Computed values

BeAg₂SiTe₄ (I-4, no. 82); HLE17 (remark: doubtful); electron effective mass 0.41 m_0
NaTl3Br4 (Cmmm), neutral Tl vacancy (site 2 of 2), 32-atom cell; DFT (r2SCAN); average outward displacement of the defect's nearest neighbors 0.024 Å; largest host-atom relaxation distance 0.193 Å